Sr$_{3}$GaSn$_{3}$ (No. 12) / r2SCAN / electron occupation of the 5p subshell per tin atom: 3.4 / mean energy of the filled tin 5p states measured from the Fermi level: -2.18 eV
Zr2Ir5Al (Pbam) / r2SCAN / reflectance (λ = 450 nm): 53 % / reflectance (λ = 550 nm): 52 % / reflectance (λ = 633 nm): 50 % / reflectance (λ = 650 nm): 50 %
K2UPuTe4 (P2/m) / HSE06 / computed VBM–CBM gap: 0.83 eV
Ag5ZnAl2 (Pbam) / r2SCAN / density of states at the Fermi level: 0.22 per eV per atom
Sc$_{3}$RhPt$_{2}$Ga$_{3}$ (No. 189) / r2SCAN / real part ε$_{1}$ of the complex permittivity for 633 nm light: 7.2 / imaginary part of the dielectric function at 633 nm: 17
SrPtSi2 (R-3m) / r2SCAN / ε″ (interband, 3 eV): 5.9 / ε″ (interband, 5 eV): 8.4
Ca$_{4}$Al$_{5}$ (No. 194) / r2SCAN / ω$_{p}$: 2.74 eV / rms Fermi velocity ⟨v_F²⟩^(1/2): 3.85 ×10⁵ m/s / ρ$_{0}$ × λ: 26.7 ×10⁻¹⁶ Ω m² / ω$_{p}$,min: 2.71 eV / ω$_{p}$,max: 2.79 eV / product of resistivity and electron mean free path along the most favourable axis: 25.1 ×10⁻¹⁶ Ω m²
Ca$_{2}$PdAlO$_{6}$ (No. 14) / r2SCAN / CIELAB lightness L*: 58 / CIELAB a*: -1 / CIE b*: -9 / C*: 9
K2FeCl2F2 (C2/m) / r2SCAN+U / valence band effective density of states N$_{v}$ at room temperature: 2.3e+21 cm⁻³ / E(VB) − E(VB−1) in the spin channel of the valence-band maximum: 1.85 eV / absolute VBM↑–VBM↓ separation: 0.89 eV
YRuGe (No. 139) / r2SCAN / real part ε$_{1}$ of the complex permittivity for 633 nm light: 10 / imaginary part of the dielectric function at 633 nm: 19
V$_{2}$Si$_{2}$O$_{7}$ (No. 227) / r2SCAN + SOC / spin part of the magnetisation: 0.49 T
InSe (No. 140) / r2SCAN + SOC / SOC-induced valence-band spin splitting: 0.00 meV / spin-splitting parameter α of the valence band: 0.00 eV Å / spin splitting of the conduction band: 0.00 meV / conduction-band spin-splitting constant α: 0.00 eV Å
Y6NiAs2 (P-62m) / r2SCAN / mean Bader charge on yttrium atoms: 1.20 e / mean Bader charge on nickel atoms: -2.86 e / mean Bader charge on arsenic atoms: -2.16 e
Pd$_{2}$Cu$_{2}$Zn$_{7}$ (No. 44) / r2SCAN / CIELAB lightness L*: 84 / CIELAB a*: 1 / CIE b*: 7 / C*: 7
SrGeO$_{3}$ (No. 14) / r2SCAN / average QTAIM atomic volume of Sr: 18.5 Å3 / average QTAIM atomic volume of Ge: 7.3 Å3 / average QTAIM atomic volume of O: 16.8 Å3
ZrRe2 (P63/mmc) / r2SCAN / principal EFG component V$_{zz}$ at the Zr site: -0.81 ×10²¹ V/m² / asymmetry parameter η of the Zr EFG tensor: 0.00 / Zr NQCC (absolute value): 3.44 MHz / highest zero-field quadrupole resonance frequency of the Zr nuclei: 1.03 MHz